triclinic Cu3Sr4Sb4S12 in P1, (100) facet / r2SCAN+rVV10 / surface energy 0.55 J/m2
Cs6Li5AlAs2Te2Se2 in Ibam / r2SCAN+rVV10 / shear modulus 13 GPa / Young's modulus 32 GPa
hexagonal Ni2Ag3O6 in P63/mcm / r²SCAN / largest atomic moment 0.11 μB / magnetisation 0.09 T / size of the spin polarisation at Fermi level 96 % / lead of parallel spins over the best other order 18 meV per magnetic atom
monoclinic Ti2NiS4 in P2/m, (001) facet, slab: large / r²SCAN / adsorption energy of H by r2SCAN -0.12 eV / adsorption energy of OH by r2SCAN -0.77 eV / adsorption energy of H less that of OH by r2SCAN 0.65 eV
trigonal Zn2Rh3Fe in P-3m1 / r²SCAN / density 10.32 g/cm³ / energy above competing phases 10 meV/atom / cohesive energy 4.39 eV/atom / states at Fermi level 0.33 per eV per atom
tetragonal MoAl2O6 in P42/mnm / GGA-PBEsol / bulk modulus 223 GPa
tetragonal ZnOs4Si3 in P4/mmm / r²SCAN / net magnetic moment 0.00 μB/atom
monoclinic BeZn2S3 in Cc, (010) facet / r2SCAN+rVV10 / ionization energy 6.35 eV
hexagonal AlCdCe3S7 in P63 / HSE / calculated band gap 3.23 eV
tetragonal CuBiI4 in P4122 / r2SCAN+rVV10 / volume 37.0 Å³/atom
monoclinic Fe5SiN6 in C2 / r²SCAN (remark: the magnetic order is undecided) / net magnetic moment 0.33 μB/atom
hexagonal Co3Ta2Si in P63/mmc / r²SCAN / spin polarisation of the current, negative for the minority spin -18 % / lowest plasma frequency of any direction 2.84 eV / highest plasma frequency of any direction 3.07 eV / resistivity times mean free path 13.7 10⁻¹⁶ Ω m² / resistivity times mean free path, along the best axis 12.5 10⁻¹⁶ Ω m² / resistivity times mean free path, along the worst axis 14.4 10⁻¹⁶ Ω m²